{"compound": "second transition state in the aqueous cleavage of the Si-H bond of Si(SiH3)F2-H (a cluster model of silicon) by HF2⁻ with NH4⁺", "system": "3 further explicit waters, etchant at 1 mol/L, its parts already together, associative path; at this point: Si-F forms and H transfer", "method": "ωB97M-V/SMD//B3LYP-D4", "WBI of the Si–H bond to the leaving group": 0.81, "q_IAO(central Si) [e]": 1.36, "IAO partial charge of the leaving hydrogen atom [e]": -0.26, "Wiberg bond index of the forming Si–F bond": 0.20}
{"compound": "amorphous In-Ga-Zn-O (In:Ga:Zn = 2:1:3)", "system": "O atom (bonded to 3 In and 1 Zn; 2.82 Å from the defect) at interstitial H (charge -1; as H on metal; nearest metals In at 1.8 Å, Zn at 2.4 Å, Zn at 2.5 Å, In at 2.8 Å and Zn at 3.0 Å)", "method": "DFT (r2SCAN)", "remark": "such values missed their lab check; a learned potential made the glass; usually not the lowest form at this charge", "¹⁷O C_Q [MHz]": 2.11, "asymmetry ηQ of the quadrupole coupling tensor": 0.30}
{"compound": "Si–N bond cleavage by aqueous H2F3⁻ in the silicon nitride cluster model Si(NHSiH3)(NH2)2-NH2", "system": "associative pathway, 3 additional explicit waters, etchant concentration 1 mol/L", "method": "PBE0-D3(BJ)/SMD//B3LYP-D4", "remark": "this method missed its lab check; the change with temperature is unreliable; ωB97M-V's Si-N barriers are far below those from measured etch rates", "log10 of the Eyring rate constant per bond (s⁻¹) at 80 °C and 1 M etchant": 8.4}
{"compound": "monoclinic ZrO2", "space_group": "P21/c", "system": "C on O's site next to C on O's site, charge -1, spin 1/2, on the O site with 4 Zr at a mean 2.21 Å and the O site with 3 Zr at a mean 2.09 Å, about C1 symmetry, nucleus: Zr with 6 O at 2.03 to 2.51 Å and 1 C at 2.26 Å, 2.26 Å from the atom with the most spin", "method": "DD-PBE0 on HSE06 geometries", "remark": "not checked against measurements; this charge is never the stable one", "quadrupole interaction constant eQV_zz/h for zirconium-91 [MHz]": 38.4}